Simulation summary

Within DFT-r2SCAN, intermetallic Ca3Pd4Al2 (#12) is found to have an optical dielectric constant (real part, 633 nm) of -7.0 and an imaginary part of the dielectric function at 633 nm of 6.4.
ZrNbPt4 (C2/m) was studied in DFT-r2SCAN, where its optical dielectric constant (real part, 633 nm) equals 17 and its imaginary part of the dielectric function at 633 nm equals 16.